Computed values

## tetragonal W2IrRh (space group I4/mmm, No. 139)
r2SCAN+D3(BJ) results
density of states N(E) averaged over approximately EF ± 0.2 eV: 0.411 states/eV per atom
average electron speed at the Fermi level: 7.810 10⁵ m/s

## (010)-oriented monoclinic Pd5Zn6 surface (space group C2/m, No. 12), film thickness 12.8 Å
HSE06 results
density of states N(E) averaged over approximately EF ± 0.2 eV: 0.245 states/eV per atom

## IrAl3 (space group Pnma), (010) surface, 11.5 Å film
LDA results
electron work function: 3.74 eV

## tetragonal MgCu2SnTe4 (space group P-42m, No. 111)
HSE06 results
remark: doubtful: the average over energy may be far from the value at the Fermi level itself, and can even change the other way
density of states N(E) averaged over approximately EF ± 0.4 eV: 0.094 states/eV per atom